BaPd2Al9 [P6/mmm], Pt substituting for Pd, 1 in 4 by HSE06 hybrid DFT (remark: doubtful: it includes the strain energy of another functional's geometry) => substitution energy -0.7 eV